DFT results

## Ba2GaSnP in #11
r2SCAN meta-GGA results
energy of formation: -0.93 eV/atom

## CdCuZn2Se4 in #121
GGA-PBEsol results
energy of formation: -0.46 eV/atom